First-principles data

Task: estimate the DFT (PBE) result for Zn substituting for Ga (site 1 of 2) in Ga2AlSb3 in P3m1 (25% Zn).
Answer: unit cell dimension a 4.393 Å, c-axis length 10.71 Å, ⟨dNN⟩ (dopant site, 4-fold coordination) 2.664 Å and relative variation of the volume per atom -0.893 %

Q: What does DFT (PBEsol) give for Zn2SeTe in P3m1?
A: The unit cell dimension a is 4.135 Å, the c-axis length is 6.796 Å, the density is 5.566 g/cm³, the mean NN distance is 2.492 Å and the smallest interatomic separation is 2.442 Å.